MnFe2Ge3 in Cmmm, (001)-oriented surface
functional: r2SCAN meta-GGA
surface energy σ: 1.30 J/m^2

Al4SnO7 in Pmn21, substitutional thallium on the tin site
functional: the study of a defect (r2SCAN, against HSE06's band edges)
defect formation energy for a midgap Fermi level, minimized over the allowed atomic chemical potentials: 0.48 eV

Hg3In2Se6 in C2
functional: r2SCAN+rVV10
calculated band gap: 0.65 eV

LaNiRhGa2 in P4/nmm
functional: r2SCAN meta-GGA
volume: 17.9 Å^3/atom

AgGaCr4S8 in F-43m
functional: r2SCAN meta-GGA
density ρ: 4.14 g/cm^3
energy above the convex hull of competing phases: -29 meV per atom
cohesive energy (E_coh): 4.05 eV per atom

spinel MgAl5O7N in R3m, (01-12)-oriented surface
functional: r2SCAN meta-GGA
surface energy σ: 1.52 J/m^2

LiSc2Au3 in P-3m1
functional: r2SCAN meta-GGA
ΔH_f: -0.76 eV per atom

Sc2Co3Si5 in C2/c, (001)-oriented surface
functional: the study of adsorption in BEEF-vdW (on RPBE's structures)
BEEF-vdW error estimate for E_ads(O): 0.24 eV
BEEF-vdW error estimate for E_ads(N): 0.30 eV
BEEF-vdW ensemble uncertainty in the adsorption energy difference between N and O: 0.22 eV

sodium tantalate (NaTaO3) in R3c
functional: r2SCAN, harmonic
lowest zone-center optical phonon frequency from r2SCAN (imaginary modes shown as negative): 77 cm-1
ω_max(Γ) (r2SCAN, no LO-TO splitting): 953 cm-1
lowest r2SCAN phonon frequency at zone-boundary points q = G/2 (negative if imaginary): 67 cm-1
phonon ω_min (r2SCAN, negative if imaginary, else 0): 0 cm-1
maximum phonon frequency (r2SCAN): 953 cm-1
mean vibrational frequency from the r²SCAN functional: 327 cm-1

B2 YRh in Pm-3m, (111) surface
functional: r2SCAN meta-GGA
surface energy σ: 1.52 J/m^2

tin telluride (SnTe) in F-43m, no spin
functional: HSEsol
calculated band gap: 0.14 eV
experiment: SnTe (NaCl type, Fm-3m): band gap 0.18 eV (300 K)

SrLaAlO4 in I4mm
functional: HSE06 hybrid DFT
calculated smallest valence-to-conduction band separation at the same k-point: 4.77 eV

half-Heusler ScPdSb in F-43m
functional: r2SCAN meta-GGA
volume: 21.3 Å^3/atom

CrSeI in Pmmn
functional: r2SCAN+rVV10
volume: 27.4 Å^3/atom

Sc2PdAl8 in P4/mmm
functional: r2SCAN meta-GGA
ΔH_f: -0.53 eV per atom

LiSb2Te4 in R-3m, (0001)-oriented surface
functional: r2SCAN+D4
vacuum work function: 5.08 eV

K3Pd3P2 in R-3m, (0001) surface
functional: RPBE
remark: relaxed again to a volume 10% larger than its try's
CO adsorption energy (RPBE): -0.798 eV

NaLu(SO4)2 in I-4
functional: r2SCAN meta-GGA
calculated band gap: 6.26 eV

ZrNbTe4 in C2/m
functional: vdW-DF3-opt2
density ρ: 6.96 g/cm^3
energy above the convex hull of competing phases: 42 meV per atom
electronic density of states at the Fermi level N(E_F): 0.59 per eV per atom

Na4AlHfSi2O8(PO4) in Cc
functional: r2SCAN meta-GGA
ΔH_f: -2.84 eV per atom

Fe4RhGa2 in R-3m
functional: r2SCAN meta-GGA
incompressibility: 164 GPa

SrHgS2 in C2/m
functional: HSEsol
calculated smallest valence-to-conduction band separation at the same k-point: 3.41 eV
density ρ: 5.36 g/cm^3

C8F8 in I41/a, (100)-oriented surface
functional: the study of adsorption in HSE06+D4 (starting from r2SCAN+rVV10's structures)
adsorption energy of hydrogen from HSE06 with the D4 dispersion correction: 0.80 eV

Sr5Bi2Te2S6 in P-3m1
functional: HSE06 hybrid DFT
calculated band gap: 1.60 eV

Ta3SI3Br4 in P3m1
functional: DD-r2SCANH with spin-orbit coupling
calculated band gap: 1.79 eV

Ca2Pt4GaGe3 in P-4m2, (201)-oriented surface
functional: r2SCAN meta-GGA
surface energy σ: 1.01 J/m^2

HoZrSb in I4/mmm
functional: r2SCAN+rVV10
volume: 24.7 Å^3/atom

Zr2TiC3 in P-3m1, In at infinite dilution
functional: r2SCAN meta-GGA
solution energy of In: 3.62 eV
ΔH_sol(In) at saturation: 3.97 eV
misfit volume of In: 17.9 Å³

CdIn2Te2Se2 in C2
functional: HSE06+D3
net spin moment: 0.00 μB per atom

CaMg2As2 in P-3m1
functional: HSE06+D3
calculated smallest valence-to-conduction band separation at the same k-point: 2.69 eV
calculated E_gap with SO coupling: 1.75 eV
density ρ: 3.59 g/cm^3
energy above the convex hull of competing phases: -115 meV per atom
experiment: density 3.4 g/cm³ (Al2CaSi2 type, X-ray density)

BeSe in P63/mmc
functional: HSE06 hybrid DFT
calculated band gap: 1.07 eV
experiment: BeSe (F-43m): band gap 4.2 eV

ZnSnBiAs in R3m, face: (0 0 1)
functional: RPBE
remark: on (0001)
PZC (RPBE): -0.57 V
electrochemical double layer capacitance per unit area at the RPBE level: 14.7 μF/cm²